First-principles data

Ga2AlSb2As (P3m1) by PET-OMat-S (machine-learned potential) => shear modulus (Hill average) 31.28 GPa, Young's modulus (Hill average) 77.70 GPa, elastic constant C11 97.29 GPa, elastic constant C12 29.88 GPa, elastic constant C13 22.92 GPa, elastic constant C33 105.6 GPa
KNaCr2Se4 (C2/m), spins ferromagnetic by vdW-DF-cx => net magnetic moment 0.8 μB/atom
monoclinic cesium aluminum gallium sulfide Cs2AlGaS4 (C2), +2.4% (001) biaxial strain by DFT (r2SCAN) => mean electron effective mass 0.39 m_e
MoSb2 (Pnnm), on the lattice of CrSb2 by DFT (LDA) => density of states within about 0.2 eV of the Fermi level 0.795 states/eV per atom
niobium oxide NbO2, two-dimensional structure, εxx = +1.6%, other strain components zero, x ∥ shortest lattice vector by PW91 (remark: doubtful: the cells may differ in a second way, such as a distortion that only some of them made, so their differences needn't come from the stated change) => density of states within about 0.2 eV of the Fermi level 0.671 states/eV per atom
lanthanum yttrium telluride LaYTe6, two-dimensional structure, in-plane strain: +3%, biaxial by DFT-PBEsol => energy relative to the unstrained cell 23.08 meV/atom, mean in-plane stress, positive in tension 4.883 N/m
WPCl, sheet, +4% biaxial strain in its plane by HSE06@PBE => theoretical band gap 1.3 eV
orthorhombic Cd2ZnS2Se (Imm2) by DFT-PBEsol (remark: without LO-TO splitting) => highest zone-center phonon frequency 307 cm-1
tetragonal DyBi2O4Cl (P4/mmm) by DFT-PBEsol => largest spin moment on one atom 4.904 μB
rhombohedral HfZr4C2N3 (R-3m), +1.2% uniaxial deformation along [0001] by PET-OMat-S (machine-learned potential) => volume 13 Å³/atom
TiO2-II (Pbcn) by optB88-vdW (remark: doubtful: the differences between the cells may be largely numerical noise or rounding) => mean electron effective mass 2.03 m_e; vs expt.: TiO2 (anatase, I41/amd): electron mass 1 m_e (approximate)
Ga5AlN6 (Cm), -1.6% biaxial strain in the (001) plane by DFT-PBEsol => volume 11 Å³/atom
tetragonal Mn-Fe-Co compound Mn2FeCo (P4/mmm) by MEAM (force field) (remark: without LO-TO splitting) => highest zone-center phonon frequency 244 cm-1
rhombohedral GaAlNP (R3m), at p = 2.5 GPa by PET-OMat-S (machine-learned potential) (remark: without LO-TO splitting) => highest zone-center phonon frequency 527 cm-1
W2Mo2S7Se (Cm), +1.2% biaxial strain in the (100) plane by GFN1-xTB (tight binding) => mean electron effective mass 0.82 m_e
orthorhombic W-Mg compound W2Mg3 (Fmmm) by SCAN => density of states within about 0.2 eV of the Fermi level 0.458 states/eV per atom